Crystal, Symmetry, System, Method, E_surf [J/m²], measured
orthorhombic SiO2, Cmc21, (110)-oriented surface, r²SCAN+rVV10, 1.55, SiO2 (phase not stated): mean surface energy = 0.287 J/m² (surface free energy in vacuo)